{"compound": "ZrSnS3Se", "space_group": "P3m1", "system": "In substituting for Sn, 1 in 4", "method": "PET-OMat-S+D3(BJ) (machine-learned potential)", "ΔE_sub [eV]": 0.5}
{"compound": "ordered Mg0.5Zn0.5Cl2", "space_group": "No. 12", "system": "nanosheet, 1 layer", "method": "PBE0@PBE", "EA [eV]": 2.5}
{"compound": "NaLiTaNbO6", "space_group": "R3", "method": "DFT (r2SCAN)", "bulk modulus [GPa]": 88}
{"compound": "C14 Laves phase NbFe2", "space_group": "No. 194", "system": "Hf_Nb, 8.33% Hf", "method": "DFT (PBEsol)", "remark": "doubtful", "D(E) averaged from about 0.4 eV below to about 0.4 eV above EF [states/eV per atom]": 1.297, "degree of spin polarisation around EF [%]": 0.60, "M_tot per cell [μB]": 5.088, "largest atomic spin magnetic moment [μB]": 0.880}
{"compound": "HfSnO4", "space_group": "No. 65", "method": "DFT (PBEsol)", "calculated energy band gap [eV]": 2.3}
{"compound": "gamma-indium(II) selenide", "system": "nanosheet, 1 layer", "method": "DFT (LDA)", "remark": "doubtful: it includes the strain energy of another functional's geometry", "formation energy from the elements [eV per atom]": -0.4}
{"compound": "Co3O4 (cobaltosic oxide)", "space_group": "No. 141", "system": "In_Co (6-fold site), 1 in 12", "method": "rSCAN", "calculated highest occupied to lowest unoccupied eigenvalue gap [eV]": 0.000}
{"compound": "AuIn", "space_group": "No. 6", "method": "DFT (LDA)", "cell volume per atom [Å3/atom]": 21}